Computed values

CoSi2 (Fm-3m, No. 225), fluorite lattice, pulled along [221], free to deform laterally and in shear | PBEsol | tensile Cauchy stress σ at a strain of 1%: 2.26 GPa | tensile Cauchy stress σ at a strain of 2.5%: 5.60 GPa | tensile Cauchy stress σ at a strain of 5%: 10.5 GPa | tensile Cauchy stress σ at a strain of 7.5%: 14.0 GPa | tensile Cauchy stress σ at a strain of 8.8%: 14.2 GPa | tensile Cauchy stress σ at a strain of 10%: 14.5 GPa
W (Im-3m, No. 229), [221] tensile deformation with full transverse and shear relaxation | PBEsol | tensile Cauchy stress σ at a strain of 1%: 3.78 GPa | tensile Cauchy stress σ at a strain of 2.5%: 9.00 GPa | tensile Cauchy stress σ at a strain of 5%: 16.6 GPa | tensile Cauchy stress σ at a strain of 7.5%: 22.9 GPa | tensile Cauchy stress σ at a strain of 10%: 27.2 GPa | tensile Cauchy stress σ at a strain of 12.5%: 31.1 GPa
SiC (P6_3mc, No. 186), polytype 4H, laterally constrained uniaxial deformation normal to (10-10) | PBEsol | tensile Cauchy stress σ at a strain of 1.2%: 5.81 GPa | tensile Cauchy stress σ at a strain of 3%: 14.0 GPa | tensile Cauchy stress σ at a strain of 6%: 26.2 GPa | tensile Cauchy stress σ at a strain of 9%: 36.4 GPa | tensile Cauchy stress σ at a strain of 12%: 44.3 GPa | tensile Cauchy stress σ at a strain of 15%: 49.7 GPa
Ta (Im-3m, No. 229), [111] tensile deformation with full transverse and shear relaxation | RPBE (remark: past the first instability in r2SCAN) | tensile Cauchy stress σ at a strain of 22.5%: 21.9 GPa | tensile Cauchy stress σ at a strain of 25%: 23.5 GPa | tensile Cauchy stress σ at a strain of 27.5%: 24.8 GPa | tensile Cauchy stress σ at a strain of 30%: 26.0 GPa | tensile Cauchy stress σ at a strain of 32.5%: 26.6 GPa | tensile Cauchy stress σ at a strain of 35%: 26.9 GPa
LiTaO3 (R3c, No. 161), LiNbO3-type phase, stretched in the [2-1-13] direction under uniaxial stress conditions | PBEsol | tensile Cauchy stress σ at a strain of 1%: 2.24 GPa | tensile Cauchy stress σ at a strain of 2.5%: 5.44 GPa | tensile Cauchy stress σ at a strain of 5%: 9.99 GPa | tensile Cauchy stress σ at a strain of 7.5%: 12.7 GPa | tensile Cauchy stress σ at a strain of 8.8%: 13.2 GPa | tensile Cauchy stress σ at a strain of 10%: 12.7 GPa
TiAl (P4/mmm, No. 123), L10 structure, in tension along [001], other stresses relaxed | r²SCAN (remark: past the first instability in r2SCAN) | tensile Cauchy stress σ at a strain of 35%: 30.9 GPa | tensile Cauchy stress σ at a strain of 37.5%: 31.0 GPa | tensile Cauchy stress σ at a strain of 40%: 30.8 GPa | tensile Cauchy stress σ at a strain of 42.5%: 30.4 GPa | tensile Cauchy stress σ at a strain of 45%: 29.8 GPa
GaAs (F-43m, No. 216), ordered alloy with carbon at a site fraction x = 1/8 on the gallium sublattice, charge-neutral Ga7CAs8 cell with F-43m symmetry, under [111] uniaxial tensile stress, remaining stresses zero | r²SCAN (remark: run without spin, though a magnetic state lies lower at the highest stress) | tensile Cauchy stress σ at a strain of 1%: 1.22 GPa | tensile Cauchy stress σ at a strain of 2.5%: 2.93 GPa | tensile Cauchy stress σ at a strain of 5%: 5.24 GPa | tensile Cauchy stress σ at a strain of 6.2%: 5.96 GPa | tensile Cauchy stress σ at a strain of 7.5%: 6.55 GPa | tensile Cauchy stress σ at a strain of 10%: 7.69 GPa
Si (Fd-3m), ordered alloy with C on 1 of 16 Si sites, neutral Si15C cell of symmetry F-43m, in tension along [111], other stresses relaxed | r²SCAN (remark: the structure may change to another form before the highest stress) | tensile Cauchy stress σ at a strain of 10.6%: 15.0 GPa | tensile Cauchy stress σ at a strain of 11.2%: 15.2 GPa | tensile Cauchy stress σ at a strain of 12.5%: 15.5 GPa | tensile Cauchy stress σ at a strain of 15%: 16.5 GPa | tensile Cauchy stress σ at a strain of 17.5%: 16.9 GPa | tensile Cauchy stress σ at a strain of 18.8%: 17.0 GPa
SiO2 (P3_121, No. 152), trigonal α-quartz lattice, stretched along [10-10], other strains unconstrained | PBEsol | tensile Cauchy stress σ at a strain of 1%: 0.67 GPa | tensile Cauchy stress σ at a strain of 2.5%: 1.61 GPa | tensile Cauchy stress σ at a strain of 5%: 3.45 GPa | tensile Cauchy stress σ at a strain of 7.5%: 6.01 GPa | tensile Cauchy stress σ at a strain of 8.8%: 7.67 GPa | tensile Cauchy stress σ at a strain of 10%: 9.42 GPa
TaN (P-6m2, No. 187), WC prototype, uniaxial deformation normal to the (11-20) plane, zero transverse strain | RPBE | tensile Cauchy stress σ at a strain of 1.2%: 6.97 GPa | tensile Cauchy stress σ at a strain of 3%: 16.5 GPa | tensile Cauchy stress σ at a strain of 6%: 30.1 GPa | tensile Cauchy stress σ at a strain of 9%: 40.7 GPa | tensile Cauchy stress σ at a strain of 12%: 48.9 GPa | tensile Cauchy stress σ at a strain of 15%: 54.9 GPa
NbN (Fm-3m, No. 225), [100] tensile deformation with full transverse and shear relaxation | r²SCAN (remark: in r2SCAN the structure is unstable, or nearly so, even before it's strained) | tensile Cauchy stress σ at a strain of 1%: 6.02 GPa | tensile Cauchy stress σ at a strain of 2.5%: 13.4 GPa | tensile Cauchy stress σ at a strain of 5%: 22.1 GPa | tensile Cauchy stress σ at a strain of 7.5%: 26.8 GPa | tensile Cauchy stress σ at a strain of 10%: 29.6 GPa | tensile Cauchy stress σ at a strain of 12.5%: 30.3 GPa
RuAl (Pm-3m), under a constant hydrostatic tension of 2 GPa, in tension along [100], other stresses relaxed, stress and strain counted from the hydrostatic state | PBEsol | tensile Cauchy stress σ at a strain of 15%: 22.7 GPa | tensile Cauchy stress σ at a strain of 16.2%: 22.3 GPa | tensile Cauchy stress σ at a strain of 17.5%: 21.2 GPa
MgO (Fm-3m, No. 225), [110] tensile deformation with full transverse and shear relaxation | r²SCAN | tensile Cauchy stress σ at a strain of 1%: 3.26 GPa | tensile Cauchy stress σ at a strain of 2.5%: 7.76 GPa | tensile Cauchy stress σ at a strain of 5%: 14.3 GPa | tensile Cauchy stress σ at a strain of 7.5%: 19.7 GPa | tensile Cauchy stress σ at a strain of 10%: 24.1 GPa | tensile Cauchy stress σ at a strain of 12.5%: 27.6 GPa
Fe (Im-3m, No. 229), [111] tensile deformation with full transverse and shear relaxation | PBEsol (remark: functionals differ widely for this metal) | tensile Cauchy stress σ at a strain of 1%: 3.11 GPa | tensile Cauchy stress σ at a strain of 2.5%: 6.99 GPa | tensile Cauchy stress σ at a strain of 5%: 11.6 GPa | tensile Cauchy stress σ at a strain of 7.5%: 14.6 GPa | tensile Cauchy stress σ at a strain of 10%: 18.1 GPa | tensile Cauchy stress σ at a strain of 12.5%: 21.8 GPa
Mo (Im-3m), in tension along [100], other stresses relaxed | r²SCAN | tensile Cauchy stress σ at a strain of 1%: 3.96 GPa | tensile Cauchy stress σ at a strain of 2.5%: 9.58 GPa | tensile Cauchy stress σ at a strain of 5%: 18.0 GPa | tensile Cauchy stress σ at a strain of 7.5%: 24.6 GPa | tensile Cauchy stress σ at a strain of 10%: 29.4 GPa | tensile Cauchy stress σ at a strain of 12.5%: 31.5 GPa
InP (F-43m, No. 216), uniaxial strain ⊥ (100), zero transverse strain | RPBE | tensile Cauchy stress σ at a strain of 18%: 11.2 GPa | tensile Cauchy stress σ at a strain of 21%: 12.4 GPa | tensile Cauchy stress σ at a strain of 24%: 13.4 GPa | tensile Cauchy stress σ at a strain of 27%: 14.2 GPa | tensile Cauchy stress σ at a strain of 30%: 14.7 GPa | tensile Cauchy stress σ at a strain of 33%: 15.1 GPa